Computed values

Within hybrid DFT (HSE06), Zn2CrSbO6 (P2_1/m) is found to have a largest sphere-integrated Cr moment magnitude of 2.48 μ_B.